Calculations on IrRhBaAs2 (No. 119) with DFT (r2SCAN) yield a formation energy of -0.85 eV/atom.
Calculations on Al5Cu12Y2 (No. 166) with DFT (r2SCAN) yield a formation energy of -0.28 eV/atom.
Calculations on Mg6LaCa5 (No. 71) with DFT (r2SCAN) yield a formation energy of -0.09 eV/atom.
Calculations on ZnNi9Si2 (No. 123) with DFT (r2SCAN) yield a formation energy of -0.33 eV/atom.
Calculations on MoRaO3 (No. 123) with r2SCAN+U yield a formation energy of -2.52 eV/atom.
Calculations on SrAs2P (C2/m) with DFT (r2SCAN) yield a formation energy of -0.74 eV/atom.
With r2SCAN+rVV10, we obtain for C10H13ClN4O3 (No. 2) a formation energy of -0.34 eV/atom.
Calculations on SnGaAu2Ba (No. 119) with DFT (r2SCAN) yield a formation energy of -0.59 eV/atom.